With optB86b-vdW, we obtain for a bilayer of α-In2Se3-type In2S3 (fourfold side up) on α-In2Se3-type In2S3 (fourfold side down) midway between AbBcA BaCcB and AbBcA CbAaC stacking (biaxial strain of -4%, stacking sequence read from the bottom up, capital letters denote anions) (remark: not checked against measurements; a layer's own planes slip at some shifts, so it may keep its form only by symmetry) a stacking energy with respect to AbBcA BaCcB of 16.72 meV per unit cell and an interlayer distance between facing atomic planes of 3.089 Å.